First-principles data

CrFe2Si3 (Cmmm); HSE06; total magnetic moment per atom: 0.94 Bohr magnetons per atom
DyTi2InGa3 (Fmm2), +3.6% shear strain between [001] and [010]; PBEsol (remark: doubtful: the cells may be in different spin or electronic states, so their differences needn't come from the stated change); total magnetic moment per atom: 0.66 Bohr magnetons per atom
MgRhCo$_2$C (P4/mmm); MN15-L; total magnetic moment per atom: 0.49 Bohr magnetons per atom
Ce$_2$GeBr$_2$ (P-3m1); MS0; total magnetic moment per atom: 0.40 Bohr magnetons per atom